Computed values

Calculations on selenium-doped SnO2 (P42/mnm) with [Se_O] = 5.7×10²⁰ cm⁻³ (1.04% of that sublattice) (dopants neutral and periodically arranged, cell fixed at undoped r2SCAN, Wyckoff site symmetry m, no SOC) with TASK on r2SCAN geometries (remark: not checked against measurements; another form is close in energy, and other methods may prefer it) yield a calculated first moment of the second-lowest in-gap impurity band, measured from the VBM of 0.70 eV, a calculated second-lowest gap impurity band minimum relative to the VBM of 0.70 eV, a calculated maximum energy of the second-lowest defect band in the gap above the VBM of 0.71 eV, a filling of the second-lowest impurity band in the gap of 100 %, a Se site projection of the second-lowest in-gap defect band of 47 % and a Se-neighbor share of the second-lowest in-gap impurity band of 5 %.